Simulation summary

With r2SCAN+rVV10, we obtain for C₁₀H₁₅N₅O₂ in P1̄, No. 2 a mean atoms-in-molecules (AIM) basin volume for C of 8.0 Å³, a mean atoms-in-molecules (AIM) basin volume for H of 6.2 Å³, a mean atoms-in-molecules (AIM) basin volume for O of 15.2 Å³ and a mean atoms-in-molecules (AIM) basin volume for N of 13.0 Å³.